DFT results

[r2SCAN+rVV10] Mg2GeSiO6 (space group Cc) (remark: doubtful: it includes the strain energy of another functional's geometry): ΔEf = -2.78 eV/atom
[DFT-PBEsol] MoSi4C5 (space group R3m, #160), +1% biaxial (0001) strain at constant perpendicular cell length: electronic DOS in a window of about ±0.2 eV centered on the Fermi energy = 0.134 states/eV per atom, strain energy per atom = 3.754 meV/atom, mean in-plane stress (negative in compression) = 5.571 GPa
[optB88-vdW] Mo3PtB4 (space group Pmmm, #47), +0.5% [100] uniaxial strain: electronic DOS in a window of about ±0.2 eV centered on the Fermi energy = 0.493 states/eV per atom
[PET-OMat-S (machine-learned potential)] PbSrTi2O6 (space group P4/mmm, #123), under an applied pressure of 4 GPa: volume per atom = 12.1 Å³ per atom